Calculated properties

1. Ca5O6Sr [#12], -1.5% biaxial strain in the (001) plane, other dimensions held: HISS calculated min. direct gap 6.317 eV
2. InLuSe2 [#160]: r2SCAN0 calculated min. direct gap 3.193 eV
3. Ba3O7Ti2 [#42], -2.25% uniaxial strain along [010], other dimensions held: HSE06 calculated min. direct gap 3.998 eV
4. ordered Sc0.25Al0.75N [#156]: HSE06 calculated min. direct gap 4.232 eV
5. Be2BiGe2P3 [#5]: mBEEF calculated min. direct gap 1.024 eV
6. Rb2SrOsO6 [Fm-3m], on the lattice of K2SrOsO6: DD-RSH-CAM calculated min. direct gap 2.883 eV
7. S2SeZn3 [#160], +4.5% biaxial strain in the (0001) plane, other dimensions held: DSH calculated min. direct gap 2.962 eV
8. Ba2LaNbO6 [#12], -1% uniaxial strain along [100]: HSE06 calculated min. direct gap 4.740 eV, total energy per atom referenced to zero strain 0.825 meV atom⁻¹, uniaxial stress σ (positive in tension) -1.651 GPa
9. CdTe3Zn2 [#156], at 1.5 GPa: HSE06 calculated min. direct gap 1.843 eV
10. Pb3S2Se [#63]: HSE06 calculated min. direct gap 0.832 eV
11. tetragonal GeO2: LDA calculated min. direct gap 1.894 eV [experimental value: band gap = 4.68 eV (rutile)]
12. Ca2Al2Se5 [Ima2]: HSE06 calculated min. direct gap 1.512 eV, reciprocal of the direction-averaged inverse hole effective mass 0.514 m0
13. CdMg3S6Zn2 [#156]: HSE06 calculated min. direct gap 3.005 eV
14. AgAuCs2Te2 [#187], -0.5% uniaxial strain along [0001]: r2SCAN50 calculated min. direct gap 2.659 eV, total energy per atom referenced to zero strain 0.096 meV atom⁻¹, uniaxial stress σ (positive in tension) -0.166 GPa
15. ordered Ge0.5Si0.5O2 [#65]: evGW0@r2SCAN calculated min. direct gap 6.349 eV
16. N2W [#227], +1.2% biaxial strain in the (001) plane: DD-r2SCANH calculated min. direct gap 1.246 eV
17. CsLuO2 [P63/mmc], on the lattice of RbLuO2: HSE06 calculated min. direct gap 4.491 eV
18. β-MoSi2 [#180], +2.4% biaxial strain in the (10-10) plane: mBJ (remark: doubtful: the gap is so narrow that the bands may be crossed or inverted) calculated min. direct gap 0.574 eV
19. BeZnSeTe [Pmm2], +1% uniaxial strain along [001]: HSE06 calculated min. direct gap 2.318 eV
20. Al4AsSb3 [P3m1]: AM05 calculated min. direct gap 0.271 eV
21. BaBi2Se4 [#166]: HSE06 calculated min. direct gap 1.131 eV
22. ordered Zn0.5Hg0.5S [#31]: GGA-PBEsol calculated min. direct gap 0.492 eV
23. Al6AsNP4 [#156]: HSE06 calculated min. direct gap 0.989 eV, reciprocal of the direction-averaged inverse hole effective mass 0.363 m0
24. ordered In1.25Ga0.25Al0.5O3 [#1], +2% biaxial strain in the (100) plane: GGA-PBEsol calculated min. direct gap 1.817 eV